At the HISS + one-dimensional multiphonon theory with HSE06 coupling level, a N_i center in baddeleyite-type HfO2 (overall spin moment 1 μB when the defect charge is 0, 0 μB when it is -1) (remark: such values missed their lab check badly, and real capture can be far faster) shows an electron-capture cross section of the 0 charge state at 300 K, direct multiphonon process of 1.1e-19 cm².